compound	space group	case	functional	remark	result
FeN2	Pnnm, orthorhombic	-	PBEsol	-	heat of formation -0.04 eV/atom
Ni5Ga2Sb	I4/mmm, tetragonal	-	HSE06	doubtful: it includes the strain energy of another functional's geometry	heat of formation -0.30 eV/atom
MgHgZn2TeSe3	Cm, monoclinic	-	PET-OMat-S+D3(BJ) (machine-learned potential)	-	B0 51 GPa
YNbSe4	I41/a	-	TM	-	volume 25.9 A^3/atom
BaVNiP2	I-4m2, tetragonal	-	PBEsol+DMFT	-	highest long-lived on-site d-electron moment in the paramagnetic (PM) phase 0.803 μ_B; largest instantaneous d-shell magnetic moment 2.011 μ_B; quasiparticle mass renormalisation 1.757
ordered AlP0.5As0.5	R3, rhombohedral	Ge_P defect (site 1 of 2), 1-in-8 replacement	r2SCAN+rVV10	-	substitutional energy 1.92 eV
InAl3P3Sb	R3m, rhombohedral	(11-20) surface plane, film thickness 4.1 Å	HSEsol	-	valence band maximum below the vacuum level 6.09 eV
Ba3Mg3CuAu2	P-62m, hexagonal	-	AM05	doubtful: it includes the strain energy of another functional's geometry	heat of formation -0.31 eV/atom
YScZnIn	F-43m, cubic	(1 1 0) surface plane, film thickness 5.0 Å	r2SCAN+rVV10	-	work function 3.53 eV
MgHg2Zn2Se5	I-4m2, tetragonal	-	HISS	-	average electron effective mass 0.12 m0
spinel Mg2VO4	-	Si_Mg defect, 1-in-8 replacement	PBEsol	-	substitutional energy 1.57 eV
CdS	R3m, rhombohedral	neutral O_i defect, cell size N_atoms = 40	HSE06	-	max. displacement of host atoms 0.566 Å
In2Ga4As3Sb3	P31m, trigonal	S_As defect, 1-in-9 replacement	HSE06	doubtful: it includes the strain energy of another functional's geometry	substitutional energy 0.46 eV
Sr2MgIr3Sb4	P-4m2	neutral Sb vacancy (site 1 of 3), 30-atom cell	r2SCAN+SOC	-	DOS within ~0.4 eV of EF 0.542 states/eV per atom
Ta3MoAsP3	Amm2	neutral Ta vacancy (next to 2 As and 4 P), 24-atom cell	PBEsol	-	DOS within ~0.4 eV of EF 0.427 states/eV per atom
zinc-blende GaBi	F-43m	-	mTASK	-	DOS within ~0.4 eV of EF 0.051 states/eV per atom
LiCuRuBr6	R3, rhombohedral	-	rev-vdW-DF2	-	heat of formation -0.82 eV/atom
HfCoGe	Pnma, orthorhombic	(0 0 1) surface plane, film thickness 14.2 Å	HISS	doubtful: it includes the strain energy of another functional's geometry	surface energy 2.87 J/m²
Ca2LaIr	Pnma, orthorhombic	-	PET-MAD-S 1.6 (machine-learned potential)	without LO-TO splitting	ω_max(Γ) 215 cm^-1
SrGeV2O8	C2/m, monoclinic	-	r2SCAN	-	heat of formation -2.61 eV/atom
SrMg2AuGa	I4mm, tetragonal	Ca_Mg defect, 1-in-10 replacement	vdW-DF-C09	doubtful: it includes the strain energy of another functional's geometry	substitutional energy 0.13 eV
Ti2CrGa2	P4/mbm, tetragonal	-	TM	-	magnetization M 0.29 μ_B/atom
Y2CoAl	P4/mmm, tetragonal	Hg_Al defect, 1-in-8 replacement	PBEsol	-	lattice parameter along the a axis 3.393 Å; c-axis lattice parameter 7.167 Å; mean dopant-site bond length (CN = 14) 3.282 Å; per-atom volume change ΔV/V0 0.608 %
Cd5ZnO6	C2/m	-	PBEsol+D3	doubtful: it includes the strain energy of another functional's geometry	heat of formation -1.22 eV/atom